Simulation summary

| Formula | Theory | Remark | Result |
|---|---|---|---|
| orthorhombic CaSnO3 (100) contacted by cubic YRh2 (100) | r²SCAN+rVV10 with HSE06 band edges | this method failed a lab check: a barrier's change between two metals on one substrate | E_c − E_F at the interface 0.760 eV; E_F − E_v at the interface 3.45 eV |
| orthorhombic Li2PdO2 (011) on a hexagonal AlN (10-10) substrate | r²SCAN+rVV10 | - | work of separation W_sep 2.25 J m-2; d_min (film–substrate) 1.87 angstrom; interface dipole barrier -3.02 eV |
| β-Al0.25Ga1.75O3/β-In0.25Ga1.75O3 heterojunction on β-Al0.5In0.25Ga1.25O3(−201) | a dielectric-dependent hybrid+SOC | - | CBM of β-In0.25Ga1.75O3 relative to β-Al0.25Ga1.75O3 -0.177 eV; calculated band gap E_g of β-Al0.25Ga1.75O3 5.14 eV; calculated band gap E_g of β-In0.25Ga1.75O3 4.84 eV |
| rhombohedral PdCoO2 (01-12) on a cubic GaN (110) substrate | r²SCAN+rVV10 | this method failed a lab check: work of separation | work of separation W_sep 1.69 J m-2 |